Calculations on an In atom (bonded to 5 O at 2.08 to 2.19 Å) in amorphous In-Ga-Zn-O (In:Ga:Zn = 4:2:3) (no defects, quench #1) with LAK on r2SCAN geometries (remark: such values missed their lab check, which had only other elements; a learned potential made the glass) yield a ¹¹⁵In quadrupolar coupling constant C_Q of 267 MHz.
Calculations on the reaction NH3* + O* → NH2* + OH* on Rh(111) with RPBE//rev-vdW-DF2 (remark: not checked against measurements) yield a reaction energy with each species adsorbed separately of 0.59 eV.
Calculations on Zn on Si's site next to interstitial Cu in diamond cubic Si (Fd-3m) (charge 0, spin 1/2, about Cs symmetry, nucleus: Si with 3 Si at 2.34 to 2.36 Å, 1 Zn at 2.42 Å and 1 Cu at 2.64 Å, 3.93 Å from the atom with the most spin) with DD-PBE0 on HSE06 geometries (remark: rough, as it's sensitive to the k-mesh; the isotropic part lacks core polarization) yield a ²⁹Si isotropic hyperfine coupling constant of 8.31 MHz and a ²⁹Si anisotropic HFCC A_aniso (A∥ = A_iso + 2A_aniso) of -0.98 MHz.
With ωB97M-V//ωB97X-D3(BJ), we obtain for the ionizing collision of an electron with a free InClI2 molecule producing InI2 + Cl⁺ + 2e (remark: not checked against measurements) a thermodynamic threshold (T = 0 K) of 16.63 eV.
With r²SCAN, we obtain for the exchange of a host Al atom with a neighboring Al vacancy in Al2Ti (Cmmm) (Al(2d) → Al(4j), jump distance 2.86 Å, fractional displacement (0.5, -0.17, 0), cell with a < b) (remark: not checked against measurements) a migration barrier of 1.12 eV and a saddle-point energy relative to the final state of the forward jump of 1.68 eV.
Calculations on a Ga atom (neighbours O at 1.81, 1.84, 1.89 and 1.91 Å; nearest metal Ga at 3.01 Å; 6.8 Å from the defect) at an O vacancy holding one H (charge 0; as H on metal; the missing O was bonded to 1 In and 2 Ga; nearest metals Ga at 1.6 Å, In at 2.1 Å, Ga at 2.4 Å, In at 3.5 Å and Zn at 3.5 Å) in InGaZnO4 (amorphous, low density, 5.53 g/cm³) with LAK on r2SCAN geometries (remark: a learned potential made the glass; this form is never the stable one in HSE06) yield a s-orbital spin population in the atom's PAW sphere of 0.002 electrons, an α minus β p-electron population in the atom's PAW sphere of 0.003 electrons and a spin-up minus spin-down d occupation in the atom's PAW sphere of 0.002 electrons.
With r2SCAN ΔSCF on r2SCAN+rVV10 geometries, we obtain for a C atom (in C4H4S; bonded to H and 2 C, and to Ru of the surface; one of 2 alike) of reacted thiophene (rearranged) on clean Ru(0001) (adsorption density 0.99 nm⁻²) (remark: not checked against measurements; other products may be lower) a core-level C 1s binding-energy shift (relative to C bonded to H and 2 C in gaseous thiophene, after adding the adsorbate-free surface's work function) of -1.28 eV, an initial-state part of the C 1s shift (relative to C bonded to H and 2 C in gaseous thiophene, after adding the adsorbate-free surface's work function) of 1.75 eV and a final-state (screening) part of the C 1s shift (relative to C bonded to H and 2 C in gaseous thiophene, after adding the adsorbate-free surface's work function) of -3.03 eV.
With r2SCAN+rVV10, we obtain for the reaction Si-N + NH3 → Si-NH2 + H-N of one molecule with one Si-N bond in Si3N4 in the amorphous state (attack on Si bonded to 4 N, cleaving one typical 1.74 Å bond to N that links 3 Si, at 118° and 124° to that bond) (remark: this method missed its lab check on reaction energies; a learned potential made the glass; other bonds change too; the attacked bond doesn't fully break) a reaction energy ΔE referenced to the isolated molecule and the bare glass, negative if favorable of 2.50 eV.
With r2SCAN+rVV10, we obtain for CHF3 on AlN(0001), top Al atoms three-quarters NH2-terminated and one-quarter NH3-terminated (associative (non-dissociative) adsorption at 1.00 nm⁻²) (remark: the slab has an unscreened polarization field) an adsorbate charge state from Bader charge analysis (net charge, electron gain negative) of -0.03 e and an adsorbate-induced shift of the vacuum level of 0.43 eV.
Calculations on O adatom on free-standing phosphorene with HSE06 (remark: not checked against measurements) yield a zero-charge defect formation energy, O2 gas reservoir of -1.99 eV.
Calculations on Pca2_1 Hf0.5Zr0.5O2:(Al,Ge) with 6.25% Al and 3.12% Ge on the cation sublattice and 1.56% charge-compensating V_O on the O sublattice (fully relaxed, single Zr15Hf14Al2GeO63 SQS) with HSE06 (remark: not checked against measurements; the polar phase is strongly distorted; uncertain, as one strain is very soft) yield a K_VRH of 183 GPa and a G_VRH of 80 GPa.
With rev-vdW-DF2, we obtain for a 5-layer stack of WSe2 in AbA BaB CbC BaB AbA stacking (sites lettered from the bottom, anions in capitals) (remark: not checked against measurements) an avg. ESP at layer 2 atoms minus avg. ESP at layer 1 atoms (bottom-up numbering) of 10.8 mV, an avg. ESP at layer 3 atoms minus avg. ESP at layer 2 atoms (bottom-up numbering) of 51.3 mV, an avg. ESP at layer 4 atoms minus avg. ESP at layer 3 atoms (bottom-up numbering) of -51.3 mV and an avg. ESP at layer 5 atoms minus avg. ESP at layer 4 atoms (bottom-up numbering) of -10.8 mV.